First-principles data

[EAM (force field)] NiCu3Al3 [R3m] (remark: doubtful: it relaxed to a cell whose proportions differ from the given one's by over 8%): volume = 14 Å³/atom
[DFT-PBEsol] ScBiIn2O6 [P-6m2]: formation energy = -1.9 eV/atom